Computed values

Crystal	Space group	Method	Remark	Result
triclinic C24H38N8O8	P-1, No. 2	r2SCAN+rVV10	-	E_f -0.35 eV atom⁻¹
orthorhombic MgScY	Cmcm, No. 63	r2SCAN meta-GGA	-	volume per atom 26.8 Å³/atom
orthorhombic Ga2IrSc	Cmcm, No. 63	r2SCAN meta-GGA	-	avg. Bader vol. (Sc) 11.2 Å³; avg. Bader vol. (Ir) 24.2 Å³; avg. Bader vol. (Ga) 15.7 Å³
CaZr(AsO4)2	C2/m	r2SCAN meta-GGA	-	effective electron mass in the b direction 0.56 m_e; effective electron mass at 3° to the a direction 1.0 m_e; electron effective mass at 3° from the normal to the ab plane 3.5 m_e
tetragonal CPO2NF2	I-4, No. 82	HSE06 hybrid DFT	-	theoretical electronic band gap 7.83 eV
orthorhombic IrLa4Te3	Cmmm, No. 65	r2SCAN+rVV10	-	electron occupation of the 5s subshell per tellurium atom 1.6; DOS-weighted average of E − EF over occupied Te 5s states -11.77 eV; electron occupation of the 5p subshell per tellurium atom 4.4; DOS-weighted average of E − EF over occupied Te 5p states -3.50 eV
monoclinic Mo2NbTa2	C2/m, No. 12	r2SCAN meta-GGA	-	interband imaginary permittivity ε″ at 3 eV 22; interband imaginary permittivity ε″ at 5 eV 19
orthorhombic Mo2HoKO8	Pbcn, No. 60	HSE06 hybrid DFT	4f levels left out	theoretical direct gap Eg^dir 4.99 eV
triclinic C14H8CuN6O2	P-1, No. 2	HSE06 hybrid DFT	-	theoretical electronic band gap 2.58 eV
tetragonal Zn4PdRh2	I4/mmm, No. 139	r2SCAN meta-GGA	-	volume per atom 14.8 Å³/atom
trigonal NbAgRbBr6	P-31c, No. 163	r2SCAN+rVV10	-	avg. Bader vol. (Rb) 29.5 Å³; avg. Bader vol. (Ag) 20.4 Å³; avg. Bader vol. (Nb) 13.5 Å³; avg. Bader vol. (Br) 39.2 Å³
orthorhombic InCu10Sr	Pmmm, No. 47	r2SCAN meta-GGA	-	electron occupation of the 3d subshell per copper atom 9.8; DOS-weighted average of E − EF over occupied Cu 3d states -3.08 eV; electron occupation of the 5s subshell per indium atom 1.4; DOS-weighted average of E − EF over occupied In 5s states -5.55 eV; electron occupation of the 5p subshell per indium atom 2.5; DOS-weighted average of E − EF over occupied In 5p states -3.55 eV
tetragonal Ga2Ni2Y	I4/mmm, No. 139	r2SCAN meta-GGA	-	hyperbolic window width 0.00 eV; average interband contribution to Im(ε) in the 800–2500 nm range 27
Ba2MgZn4Al3	P-4m2	r2SCAN meta-GGA	-	avg. Bader vol. (Ba) 27.1 Å³; avg. Bader vol. (Mg) 9.1 Å³; avg. Bader vol. (Zn) 26.6 Å³; avg. Bader vol. (Al) 21.0 Å³
CaRh4O8	R-3m	r2SCAN meta-GGA	-	interband imaginary permittivity ε″ at 3 eV 5.6; interband imaginary permittivity ε″ at 5 eV 5.2
BaCaTi2N4	P4mm	r2SCAN meta-GGA	-	avg. Bader vol. (Ba) 22.9 Å³; avg. Bader vol. (Ca) 14.1 Å³; avg. Bader vol. (Ti) 7.9 Å³; avg. Bader vol. (N) 16.3 Å³